With PBE, we obtain for NaLaZr2O6 (space group P4/mmm) (remark: doubtful) a hole effective mass (harmonic mean over directions) of 1.647 m₀. With PBE, we obtain for monoclinic Sc4N3F3 (space group C2, monoclinic) (uniaxial [100] strain of +2%, laterally clamped) a hole effective mass (harmonic mean over directions) of 2.419 m₀.